Computed values

When an O atom (neighbours Zn at 1.90 Å (which has 4 O), Zn at 1.97 Å (4 O), Zn at 2.01 Å (4 O), In at 2.27 Å (6 O)) in a-InGaZnO4 obtained at a quenching rate of 270 K ps⁻¹ (defect-free, quenched sample 3) is calculated with HSE06 ΔSCF on r2SCAN geometries (remark: not checked against measurements; a learned potential made the glass), the O 1s core-level binding energy shift relative to the O average in the defect-free film is 0.20 eV. We ran HSE06 ΔSCF on r2SCAN+rVV10 geometries on an O atom (in a molecule with no bond to the surface; bonded to C; one of 3 alike) of intact adsorbed tricarbonyl(1,3-cyclohexadiene)ruthenium on a-SiO2 (4.1 OH/nm²) (coverage 0.69 per nm²) (remark: not checked against measurements; one small patch, and a learned potential made the glass; the surface is metastable, as it has a lower form) and found that its core-level O 1s binding-energy shift (relative to O bonded to C in gaseous Ru(chd)(CO)3) is -0.47 eV.